First-principles data

| Formula | Symmetry | Functional | Calculated band gap [eV] |
|---|---|---|---|
| monoclinic AlNbO4 | C2/m | HSE06 | 5.23 |